Computed values

Q: What does mTASK give for the (101) surface of Sr5Au4Ge (P4/mmm) (11.0 Å film)?
A: The calculated band-gap energy is 0.00 eV.